Computed values

1. diffusion of the pair of substitutional Ru and a vacancy on Al sites along the Σ5 (210)[001] symmetric tilt grain boundary in L12 Al3Sc: RPBE (remark: not checked against measurements) segregation energy referenced to the identical defect in bulk Al3Sc (negative values favor segregation) -1.77 eV
2. diffusion of the interstitial N along the coincidence interface of Al3Sc(111) with O-terminated α-quartz SiO2(0001), 3:4 coincidence cell, rotation angle 30°, SiO2 strained by 1.7% and 1.7%: DFT-r2SCAN (remark: this method missed its lab check; an idealized interface; a lower structure may exist) segregation energy referenced to the identical defect in bulk Al3Sc (negative values favor segregation) -1.86 eV
3. diffusion of the pair of substitutional Cl and a vacancy on Al sites along the coincidence interface of Al3Sc(111) with Ru(0001), 3:13 coincidence cell, rotation angle 16.1°, Ru strained by 2.7% and 2.7%: RPBE (remark: the same calculation in r2SCAN missed its lab check; an idealized interface) segregation energy referenced to the identical defect in bulk Al3Sc (negative values favor segregation) -1.08 eV